N12 predicts that Cd substituting for Zn (site 2 of 4) in Hg2Zn4S3Se3 (space group P1) (1 in 8) (remark: doubtful: it includes the strain energy of another functional's geometry) has a substitutional energy of 0.27 eV. PBEsol predicts that the As_{O} defect (site 1 of 4) in zinc orthosilicate-V (1 in every 16 substituted) has a substitutional energy of 7.28 eV. N12 predicts that Ge substituting for Ta in Ba2BiTaO6 (space group C2/m) (1 in 4) (remark: doubtful: it includes the strain energy of another functional's geometry) has a substitutional energy of 5.73 eV. PBEsol gives the Lu_{Pd} defect in L12 Cu3Pd (space group Pm-3m) (1 in every 8 substituted) a substitutional energy of 0.27 eV. r2SCAN+rVV10 gives the Be_{Sn} defect in α-PbO2-type tin(IV) oxide (1 in every 8 substituted) a substitutional energy of 3.82 eV. LDA gives La substituting for Ba in Ba2RuN2 (space group I4/mmm) (1 in 10) (remark: doubtful: it includes the strain energy of another functional's geometry) a substitutional energy of -0.90 eV. MACE-MPA-0 (machine-learned potential) gives the As_{Pb} defect in PbAu2Yb2 (space group P4/mbm) (1 in every 6 substituted) a substitutional energy of 0.02 eV. PET-MAD-S 1.6 (machine-learned potential) gives the As_{W} defect in delta-tungsten mononitride (space group P-6m2) (1 in every 18 substituted) a substitutional energy of 2.19 eV. r2SCAN gives the Al_{Sn} defect (next to 11 Ag and 1 Sn) in Sn3Ag8 (space group C2/m) (1 in every 9 substituted) a substitutional energy of -0.20 eV. MACE-MPA-0 (machine-learned potential) gives the Sb_{Ge} defect (site 1 of 4) in Sn2Si5Ge7 (space group I-4m2) (1 in every 14 substituted) a substitutional energy of 0.47 eV. SevenNet-l3i5 (machine-learned potential) predicts that F substituting for O in Ca3ZnO (space group R-3m) (1 in 7) has a substitutional energy of 0.17 eV. rev-vdW-DF2 predicts that the Ti_{V} defect (next to 3 Ge and 7 Si) in ordered VMoGe1.5Si2.5 (space group Amm2) (1 in every 6 substituted) (remark: doubtful: it includes the strain energy of another functional's geometry) has a substitutional energy of -0.22 eV. SG4 gives the Hf_{Y} defect (10-fold site) in Pd2Y3 (space group R-3) (1 in every 18 substituted) (remark: doubtful: it includes the strain energy of another functional's geometry) a substitutional energy of 0.61 eV. optB88-vdW predicts that Cl substituting for F (2-fold site) in NaAgTl2F6 (space group R3) (1 in 18) (remark: doubtful: it includes the strain energy of another functional's geometry) has a substitutional energy of 1.38 eV. MS2 gives Cr substituting for Si in Mg2SiO4 (space group P-3m1) (1 in 6) (remark: doubtful: it includes the strain energy of another functional's geometry) a substitutional energy of 3.13 eV. HSE06 gives Al substituting for Si (site 2 of 2) in Mg2Si (space group P-62m) (1 in 18) a substitutional energy of 0.59 eV.